- Sc2GeO5 [C2/c]: r2SCAN meta-GGA electronic permittivity 3.77, lowest optical vibration at Γ 67 cm⁻¹, highest vibration at Γ, with the longitudinal shift 870 cm⁻¹
- ZnBa₂O₃ [No. 15]: r2SCAN0 electronic permittivity 3.63, lowest optical vibration at Γ 55 cm⁻¹, highest vibration at Γ, with the longitudinal shift 644 cm⁻¹
- ZrOTe [No. 129]: HSE06 hybrid DFT electronic permittivity 8.73, lowest optical vibration at Γ 70 cm⁻¹, highest vibration at Γ, with the longitudinal shift 620 cm⁻¹
- chalcopyrite CuGaS2 [I-42d]: B3LYP electronic permittivity 6.44, lowest optical vibration at Γ 80 cm⁻¹, highest vibration at Γ, with the longitudinal shift 378 cm⁻¹ [lab value: electronic permittivity 6.15 (298 K)]